Relaxed structures from a DFT study of the gas-phase protolysis WBr5 + H2O2 → W(OOH)Br4 + HBr

They can include metastable forms and fragments. Learned potentials proposed many of the starting structures.

A free molecule (4 Br, 1 H, 2 O and 1 W atoms, doublet), relaxed in ωB97X-D3(BJ):
8
pbc="F F F"
W 0.194 0.095 -0.469
Br -0.295 -2.315 -0.062
Br 0.205 -0.265 -2.818
Br 2.398 -0.202 0.412
Br 0.576 2.483 -0.781
O -1.481 0.464 0.351
O -0.705 0.334 1.548
H -0.892 -0.593 1.819

The reactants' complex (5 Br, 2 H, 2 O and 1 W atoms, doublet), relaxed in ωB97X-D3(BJ):
10
pbc="F F F"
W 0.742 0.536 -0.481
Br -0.047 2.767 0.026
Br 0.953 -1.936 -0.568
Br -0.956 0.387 -2.197
Br 2.655 1.03 -1.721
Br 1.722 0.458 1.78
O -1.939 -1.136 0.529
H -1.34 -1.733 0.026
O -1.068 -0.071 0.863
H -0.722 -0.304 1.745
